DFT results

| crystal | symmetry | system | functional | remark | formation energy from the elements [eV per atom] |
|---|---|---|---|---|---|
| HfTi5N6 | P-6m2 | - | GGA-PBE | - | -1.83 |
| Mg2AsCl | R3m | - | PBE+D3(BJ) | - | -0.85 |
| WMo3STe7 | Pm | - | DFT-LDA | doubtful: it includes the strain energy of another functional's geometry | -0.28 |
| HfTaC2 | C2/m | C2/m order | GGA-PBE | - | -0.84 |
| Li4AgCl5 | Immm | - | PET-OMat-S (machine-learned potential) | - | -1.67 |
| ScBN2 | Cm | - | r²SCAN | doubtful: it includes the strain energy of another functional's geometry | -1.28 |
| Bi4O3S3 | C2 | - | MACE-MPA-0+D3(BJ) (machine-learned potential) | - | -0.89 |
| L21 Ni2MgSn | - | - | GGA-PBE | - | -0.28 |
| Ni2CuIn3 | Cmmm | - | PET-OMat-S (machine-learned potential) | - | -0.14 |
| GaAlNAs | R3m | - | PET-OMat-S (machine-learned potential) | - | -0.26 |
| In7GaP4As4 | Pmm2 | - | PET-OMAD-S (machine-learned potential) | - | -0.21 |
| Ru2Pt | R32 | - | GGA-PBEsol | - | 0.06 |
| TlBi | Pm-3m | - | PBEsol+D3 | doubtful: it includes the strain energy of another functional's geometry | 0.06 |
| TaNbP2 | Imm2 | - | SevenNet-l3i5 (machine-learned potential) | - | -0.97 |
| Ga5AlNAs5 | Pm | - | DFT-LDA | doubtful: it includes the strain energy of another functional's geometry | -0.29 |
| Ge3Si3N8 | Cc | - | PW91 | doubtful: it includes the strain energy of another functional's geometry | -0.50 |